1. bare CoSi2(111), ending in a Si-Co-Si trilayer, surface Co atom (bonded to 7 Si, and to C of the adsorbate; 0.5 Å below the adsorbate-free surface's top heavy atom) beside reacted CF2 (split into CF (on Co and Si) and F (on Si)), coverage 0.91 per nm²: r²SCAN ΔSCF on r²SCAN+rVV10 geometries (remark: its lab check passed, but had no case like this; its calibration, in a metal, may not carry over; other products may be lower) Fermi-referenced Co 2p3/2 XPS binding energy calibrated to a single measured peak 778.32 eV
2. process FeCl2(g) + e⁻ → FeCl(g) + Cl⁺(g) + 2e⁻: B2GP-PLYP-D3(BJ)//ωB97X-D3(BJ) (remark: not checked against measurements; a ground state's spin is unsure) 0 K thermochemical threshold energy 17.50 eV
3. TiSi2 (Fddd), interstitial S, with a the shortest axis and c the longest: RPBE (remark: not checked against measurements; a host atom left its site as it relaxed) relative formation energy of S (most stable site = 0) under extreme Ti-rich conditions, at which a native defect forms at no energy cost 3.64 eV, relative formation energy of S (most stable site = 0) under extreme Si-rich conditions, at which a native defect forms at no energy cost 1.96 eV, E_f − E_f,min for S sites at mid-range chemical potentials 2.80 eV
4. gas-phase reaction Al(CH3CH(CH2)CH3)Br2 → Al(CH3CHCH2)Br2 + CH3: a collision-limit estimate on CCSD(T)//PBE0-D3(BJ) with Lindemann falloff (remark: not checked against measurements) upper bound on the rate constant as log10(k/s⁻¹), 300 °C, 100 Pa N2 -11.0
5. cubic magnesia (Fm-3m, cubic), As in an interstitial position, charge +3, defect conc. 1E20 cm-3, w/o free-carrier scattering: r²SCAN + T-matrix and Boltzmann transport (remark: this method missed its lab check on dopants that give free carriers; the defect's scattering is probably a little low) average inverse relaxation time for phonon-defect scattering at 2 THz 30 ns⁻¹, average inverse relaxation time for phonon-defect scattering at 3 THz 190 ns⁻¹, average inverse relaxation time for phonon-defect scattering at 4 THz 430 ns⁻¹, average inverse relaxation time for phonon-defect scattering at 6 THz 410 ns⁻¹, average inverse relaxation time for phonon-defect scattering at 8 THz 310 ns⁻¹, average inverse relaxation time for phonon-defect scattering at 12 THz 360 ns⁻¹
6. OH-terminated 4H-SiC(0001) (one OH per surface Si atom), C atom (bonded to 2 H, C and Al; one of 3 alike) of intact adsorbed AlEt3, surface coverage 1.02 nm⁻²: HSE06 ΔSCF on r²SCAN+rVV10 geometries (remark: not checked against measurements; an idealized termination) XPS chemical shift of C 1s with respect to C bound to 2 H, C and Al in gaseous triethylaluminium -1.78 eV
7. Mo(110), with half a layer of O in threefold hollows (2×1), after adsorbing 10.7 F per nm², reaction F(g) → F(surface), 1.12 nm² cell: r²SCAN+rVV10 (remark: this method missed its lab check; a rebuilt layer, which a real surface needn't reach) integral reaction energy at this coverage, averaged from zero coverage -4.58 eV
8. clean W(110), reaction AlEt3 → C6H14Al* + H* (by C-H scission; AlEt3 = triethylaluminium), 1.13 nm² periodic slab model: r²SCAN+rVV10 dTS(C–H) of the bond cleaved in the reaction 1.61 angstrom, lower bound on the imaginary frequency of the transition state 837 cm^-1
9. CC(O)CHC(CF3)O* dissociation into CHC(CF3)O* and CCO* on Ru(0001): optB88-vdW//rev-vdW-DF2 (remark: the same calculation in rev-vdW-DF2 missed its lab check) activation energy from the adsorbed reactant 0.54 eV
10. the gas-phase dissociation W(CO)4 → W(CO)3 + CO: B2GP-PLYP-D3(BJ)//ωB97X-D3(BJ) (remark: not checked against measurements) bond dissociation energy (BDE) at 0 K 1.98 eV
11. gas-phase ion-pair formation e⁻ + MoMe(CO)2 → MoMe(CO)⁻ + CO⁺ + e⁻: B2GP-PLYP-D3(BJ)//ωB97X-D3(BJ) (remark: not checked against measurements; a ground state's spin is unsure) 0 K thermochemical threshold energy 15.29 eV
12. an SnS-type monolayer of SnS, at +2% biaxial strain, relaxed from a polar start: PBEsol (remark: not checked against measurements) lattice constant along the armchair direction 4.170 angstrom, a_zigzag 4.126 angstrom, vertical centre-to-centre distance between the highest and lowest atoms 2.77 angstrom, ferroelectric displacement of the metal atoms in the armchair direction 0.249 angstrom, in-plane 2D polarization 210 pC/m, metal-ion effective charge averaged over its polar off-centering 4.5 e